First-principles data

According to r²SCAN, La<sub>2</sub>CuTiSe<sub>5</sub> (#36) has a volume per atom of 23 Å³ per atom.
At the r²SCAN+rVV10 level, CaPbGeBr<sub>6</sub> (#163) shows a volume per atom of 32 Å³ per atom.
At the r²SCAN+rVV10 level, Ba<sub>5</sub>PI<sub>5</sub> (#12) shows a volume per atom of 43 Å³ per atom.
According to r²SCAN+rVV10, TlTi<sub>2</sub>Te<sub>4</sub> (#12) has a volume per atom of 31 Å³ per atom.
According to r²SCAN, Na<sub>4</sub>GeO<sub>4</sub> (#2) has a volume per atom of 13 Å³ per atom.
At the r²SCAN+U+rVV10 level, Cu<sub>2</sub>MnBr<sub>4</sub> (#121) shows a volume per atom of 25 Å³ per atom.
At the r²SCAN level, InIrO<sub>4</sub> (#109) shows a volume per atom of 12 Å³ per atom.
At the r²SCAN level, Ca<sub>2</sub>Cu<sub>2</sub>Zn<sub>3</sub> (#12) shows a volume per atom of 19 Å³ per atom.
According to r²SCAN, Zr3C2 (C2/m) has a volume per atom of 16 Å³ per atom.
According to r²SCAN+rVV10, Cs<sub>3</sub>RuO<sub>3</sub> (#63) has a volume per atom of 25 Å³ per atom.
According to r²SCAN+rVV10, Rb<sub>3</sub>K<sub>3</sub>CaBr<sub>8</sub> (#166) has a volume per atom of 39 Å³ per atom.
According to r²SCAN, SrAg3Al2 (Cmcm) has a volume per atom of 21 Å³ per atom.